First-principles data

We ran r²SCAN on GeSiO4 (P21) and found that its cell volume per atom is 14.4 Å3/atom. We ran GFN1-xTB (tight binding) on NbMoS<sub>2</sub>Se<sub>2</sub> (#156) and found that its electronic DOS in a window of about ±0.2 eV centered on the Fermi energy is 0.780 states/eV per atom. When Sn<sub>2</sub>HfGeAs<sub>4</sub> (#8) is calculated with LDA+SOC (remark: doubtful: it includes the strain energy of another functional's geometry), the E<sub>form</sub> is 0.05 eV/atom. We ran PBE+D3(BJ)-ATM+SOC on hafnium zirconium vanadium nitride (HfZrVN<sub>3</sub>) (#156) (remark: doubtful) and found that its cell volume per atom is 10.7 Å3/atom. When intermetallic RhCo (#164) (+0.5% uniaxial strain along [11-20]) is calculated with GGA-PBE, the a is 2.654 Å, the c lattice constant is 8.379 Å, the crystallographic density D<sub>x</sub> is 10.48 g/cm3, the mean distance to the closest neighbouring atom is 2.522 Å, the min. Rh–1NN distance is 2.585 Å and the longest Rh bond length in the first coordination shell is 2.761 Å. When NaY2ScS4 (C2/m) (-3% uniaxial strain along [010]) is calculated with GGA-PBE, the a is 12.94 Å, the cell parameter along the b axis is 3.756 Å, the c lattice constant is 6.801 Å, the crystallographic density D<sub>x</sub> is 3.832 g/cm3, the mean distance to the closest neighbouring atom is 2.686 Å and the min. Na–1NN distance is 2.759 Å. When MgHgSeTe (R3m) (-4.5% uniaxial strain along [1-100], other dimensions held) is calculated with r²SCAN, the minimum optical phonon frequency ω<sub>min</sub> at the Γ point (imaginary modes negative) is 26.57 cm^-1. When Sn<sub>2</sub>HfGeN<sub>4</sub> (#8) (+2.4% shear strain between [100] and [010]) is calculated with GGA-PBE, the strain energy is 1.320 meV per atom and the σ<sub>shear</sub> is 1.119 GPa.